Computed values

Q: What does r2SCAN+U give for NiO (nickelous oxide) [Fm-3m, no. 225] (temperature: 300)?
A: The 4-phonon to total scattering rate ratio τ_4ph⁻¹/τ_tot⁻¹ for heat-carrying modes (phonon BTE, r2SCAN+U, 300 K) is 9.0 % and the r2SCAN+U BTE phonon MFP at 50% thermal conductivity accumulation at room temperature is 161.1 nm.

Task: estimate the r2SCAN+rVV10 result for a (100) slab of NaVCl6 [C2/c, no. 15] (remark: perhaps lowered by a distortion).
Answer: surface formation energy 0.17 J m⁻²

Task: estimate the DFT (PBEsol) result for ScNb2MoC3H [R3m].
Answer: cell volume per atom 10.8 Å3/atom

Task: estimate the Boltzmann equation in PET-MAD, on a structure that the potential relaxed and DFT didn't result for NiPdO2 [Pmmm] (temperature: 300).
Answer: relative coherence contribution to the lattice thermal conductivity at room temperature (BTE, machine-learned potential) 0.00 %, Γ_4ph/Γ_total of heat-carrying modes (300 K, BTE, ML potential) 6.0 %, κ-weighted median phonon MFP (MLIP, BTE, 300 K) 176.0 nm, MLIP lattice thermal conductivity in the a direction at room temperature from the phonon BTE 102.95 W/m·K, b-axis lattice thermal conductivity at room temperature (machine-learned interatomic potential, phonon BTE) 129.80 W/m·K and κL along c at room temperature (MLIP-BTE) 94.96 W/m·K